Computed values

normal-density SiO$_{2}$ continuous random network generated by bond switching, one CH4 molecule, at one cell's lowest site, centred 2.83 Å from the nearest atom of the undisturbed glass, closest contact H to O 2.39 Å, at rest / r2SCAN+rVV10 (remark: the glass is a bond-switching model) / harmonic wavenumber of the guest with the glass held still (highest mode): 3190 cm-1 / harmonic wavenumber of the guest with the glass held still (2nd highest mode): 3140 cm-1 / harmonic wavenumber of the guest with the glass held still (3rd highest mode): 3130 cm-1 / harmonic wavenumber of the guest with the glass held still (4th highest mode): 3020 cm-1 / harmonic wavenumber of the guest with the glass held still (5th highest mode): 1560 cm-1 / harmonic wavenumber of the guest with the glass held still (6th highest mode): 1540 cm-1